Simulation summary

## NaLiO (Cmmm)
RPA@r2SCAN results
remark: doubtful: the cell and its end members may not have kept one structure
ΔE_mix vs. P42/mnm Li₂O and P42/mnm Na₂O: 34.47 meV per atom